Simulation summary

Formula  Space group  Method  Result
orthorhombic MgPt₂In₂  Pmmn  r2SCAN meta-GGA  distance between the nearest platinum and indium atoms 2.74 angstrom; distance between the nearest magnesium and platinum atoms 2.75 angstrom
rhombohedral BaIr₆Ga₁₂  R3̄m  r2SCAN meta-GGA  N(EF) 0.26 per eV per atom
tetragonal YScZn  I4mm  r2SCAN meta-GGA  distance between the nearest scandium and zinc atoms 2.87 angstrom; distance between the nearest yttrium and zinc atoms 3.11 angstrom
Zr3Mn4Ge4  Immm  r2SCAN meta-GGA  number of electrons in occupied 4d states per Zr atom 3.2; DOS-weighted average of E − EF over occupied Zr 4d states -2.33 eV; number of electrons in occupied 3d states per Mn atom 5.7; DOS-weighted average of E − EF over occupied Mn 3d states -2.92 eV; number of electrons in occupied 4s states per Ge atom 1.4; DOS-weighted average of E − EF over occupied Ge 4s states -9.56 eV